DFT results

- Al5 Se8, (001)-oriented slab, about 10 Å thick, with Te for the outermost Se: r2SCAN meta-GGA work function 5.56 eV
- hcp aluminium(10-11) slab, 6.5 Å film: rev-vdW-DF2 work function 4.27 eV; vs measured: Al (Fm-3m): work function 4.1 eV (gate electrode metal)
- Hf1 Rh1 Si1, (100)-oriented slab, about 13 Å thick, with Ti for the outermost Hf: DFT (PBEsol) work function 3.26 eV
- Ag1 Rh2 Zr2(100) slab (#127), 7.5 Å film: SCAN+rVV10 work function 3.75 eV
- Ag2 La1 Zn1, (11-20)-oriented slab, about 11 Å thick (on the ordered crystal's own axes), with Li for the outermost Ag: DFT (PBEsol) work function 3.18 eV
- Pt2 Rh1 Zn1(100) slab (#139), 3.8 Å film: DFT (PBEsol) work function 5.34 eV
- LaNi4Si2 (I4/mcm), (101) surface, 12.8 Å film: r2SCAN meta-GGA work function 3.55 eV
- Au1 Ga3 Sc4(110) slab (#123), 9.4 Å film: DFT (PBEsol) work function 3.88 eV
- ScAs (scandium monoarsenide), (001)-oriented slab, about 14 Å thick, with Ti for the outermost Sc: r²SCAN+SOC work function 4.06 eV
- Ta5Nb6Pd (Immm), (001) surface, 6.9 Å film: r2SCAN meta-GGA work function 4.62 eV
- Ba2 Cu4 Zn5(100) slab (#12), 5.1 Å film: HSE06 hybrid DFT work function 2.11 eV
- RuB2 (Pmmn), (100) surface, 7.1 Å film: DFT (PBEsol) work function 5.03 eV
- Cu2 Pt1, (001)-oriented slab, about 11 Å thick: HSEsol work function 5.39 eV
- Cu3Ti-type Cu<sub>3</sub>Sn(001) slab, 9.6 Å film: r2SCAN meta-GGA work function 4.43 eV
- Ca1 Ga3 Ru2(110) slab (#63), 18.1 Å film: DFT (PBEsol) work function 3.84 eV
- Ge1 Ti5(100) slab (#65), 3.9 Å film: DFT (PBEsol) work function 3.80 eV